Computed values

When a gain peak (mostly the antisymmetric N-C stretch of CH3 bonded to N) in the infrared difference spectrum (after less before, reacting groups only, field normal to the surface, 20 cm-1 line width) of the step La-O-H* + Hf(NMe2)4 → La-O-Hf(NMe2)3* + HNMe2 (earlier: LaCp3 binds at O-H and loses Cp as CpH, then H2O replaces the grafted group's Cp with OH, releasing CpH (twice)) on SiO2(101) (α-cristobalite, 4.9 single silanols/nm²) (1.6 nm² cell) is calculated with r2SCAN+rVV10 (remark: such values missed their lab check in r2SCAN+rVV10; other bonds also changed, which the equation doesn't show; the product may have lower forms), the harmonic vibrational frequency is 1179 cm⁻¹.